DFT results

formula; case; functional; remark; result
T-phase (P42/nmc) Hf₀.₅Zr₀.₅O₂ (001) film with 6 layers of metal ions and vacuum on both sides; indexed on a 3.6 × 3.6 × 5.2 Å cell, Hf and Zr in alternate planes, at +1.5% biaxial strain, bare, held to its symmetry; r²SCAN+rVV10; "not checked against measurements; keeps its phase only while its symmetry is held"; "avg. bond length (cation layer no. 1 from the surface, top/bottom avg.) 2.061 angstrom; avg. bond length (cation layer no. 2 from the surface, top/bottom avg.) 2.122 angstrom; avg. bond length (cation layer no. 3 from the surface, top/bottom avg.) 2.143 angstrom"
a free-standing (100) film of 6 cation layers cut from polar orthorhombic (Pca21) ZrO2; polar axis c, with 1 × (O added as a peroxide) on each face per 26 Å² cell; r²SCAN+rVV10; "not checked against measurements; it may have no barrier to the lower form; only metastable"; "avg. bond length (cation layer no. 1 from the surface, top/bottom avg.) 2.110 angstrom; avg. bond length (cation layer no. 2 from the surface, top/bottom avg.) 2.128 angstrom; avg. bond length (cation layer no. 3 from the surface, top/bottom avg.) 2.135 angstrom"
freestanding HfO₂ membrane with (010) faces and 6 cation layers, derived from the monoclinic P21/c polymorph; with 1 H2O taken up on each face per 26 Å² cell; r²SCAN+rVV10; "not checked against measurements; sensitive to the arrangement of H"; "avg. bond length (cation layer no. 1 from the higher-vacuum-level surface) 2.109 angstrom; avg. bond length (cation layer no. 2 from the higher-vacuum-level surface) 2.122 angstrom; avg. bond length (cation layer no. 3 from the higher-vacuum-level surface) 2.126 angstrom; avg. bond length (cation layer no. 4 from the higher-vacuum-level surface) 2.126 angstrom; avg. bond length (cation layer no. 5 from the higher-vacuum-level surface) 2.123 angstrom; avg. bond length (cation layer no. 6 from the higher-vacuum-level surface) 2.116 angstrom"
free-standing rock-salt (Fm-3m) MgO(210) slab with 16 cation layers; 2×1 cell, with 2 HF taken up on each face per 39 Å² cell; r²SCAN+rVV10; not checked against measurements; "avg. bond length (cation layer no. 1 from the surface, top/bottom avg.) 2.002 angstrom; avg. bond length (cation layer no. 2 from the surface, top/bottom avg.) 2.080 angstrom; avg. bond length (cation layer no. 3 from the surface, top/bottom avg.) 2.094 angstrom; avg. bond length (cation layer no. 4 from the surface, top/bottom avg.) 2.086 angstrom; avg. bond length (cation layer no. 5 from the surface, top/bottom avg.) 2.097 angstrom; avg. bond length (cation layer no. 6 from the surface, top/bottom avg.) 2.096 angstrom"
isolated slab of 6 cation layers cleaved from bulk rutile TiO₂ (P42/mnm) along the (100) plane; 2×2 cell, with 5 H2O taken up on each face per 54 Å² cell; r²SCAN+rVV10; not checked against measurements; "avg. bond length (cation layer no. 1 from the surface, top/bottom avg.) 1.934 angstrom; avg. bond length (cation layer no. 2 from the surface, top/bottom avg.) 1.946 angstrom; avg. bond length (cation layer no. 3 from the surface, top/bottom avg.) 1.950 angstrom"
freestanding (112̄0)-oriented α-Al₂O₃ (corundum structure, R3̄c) film 2 cation layers thick; indexed on a 4.8 × 4.8 × 13.0 Å cell, bare; r²SCAN+rVV10; "not checked against measurements; it may have no barrier to the lower form; only metastable"; avg. bond length (cation layer no. 1 from the surface, top/bottom avg.) 1.855 angstrom
a free-standing (001) film of 6 cation layers cut from β (C2/m) Ga2O3; indexed on a 12.2 × 3.0 × 5.8 Å cell, 2×1 cell, with 1 NH3 taken up on each face per 37 Å² cell; r²SCAN+rVV10; not checked against measurements; "avg. bond length (cation layer no. 1 from the surface, top/bottom avg.) 1.956 angstrom; avg. bond length (cation layer no. 2 from the surface, top/bottom avg.) 1.930 angstrom; avg. bond length (cation layer no. 3 from the surface, top/bottom avg.) 1.930 angstrom"
free-standing (110) film of 14 cation layers cut from zinc blende (F-43m) ZnO; indexed on a 4.5 × 4.5 × 4.5 Å cell, bare; r²SCAN+rVV10; not checked against measurements; "avg. bond length (cation layer no. 1 from the surface, top/bottom avg.) 1.876 angstrom; avg. bond length (cation layer no. 2 from the surface, top/bottom avg.) 1.968 angstrom; avg. bond length (cation layer no. 3 from the surface, top/bottom avg.) 1.972 angstrom; avg. bond length (cation layer no. 4 from the surface, top/bottom avg.) 1.969 angstrom; avg. bond length (cation layer no. 5 from the surface, top/bottom avg.) 1.968 angstrom; avg. bond length (cation layer no. 6 from the surface, top/bottom avg.) 1.969 angstrom"